DFT results

With r2SCAN, we obtain for Ru2CoNiAl4 (P4mm) a B_0 of 200 GPa.
Calculations on MgLuCu2 (Fm-3m, cubic) with PET-OMat-S (machine-learned potential) yield a B_0 of 70 GPa.
Calculations on CoPtAgCu (Pmm2) with HSE06 yield a B_0 of 140 GPa.
With PBEsol, we obtain for La5Zn2Sn (I4/mcm, tetragonal) a B_0 of 45 GPa.